Calculated properties

Crystal & Case & Functional & Remark & Isotropic part of the ¹²¹Sb hyperfine tensor [MHz] & Anisotropic ¹²¹Sb hyperfine constant b (A∥ = a + 2b) [MHz] \\
\hline
w-AlN & Sb-on-N substitution, charge -1, spin 1/2, about Cs symmetry, nucleus: Sb with 4 Al at 2.36 to 2.41 Å, part of the defect, 2.41 Å from the atom with the most spin & DD-PBE0 on HSE06 geometries & the isotropic part lacks core polarization & -14.8 & 0.55 \\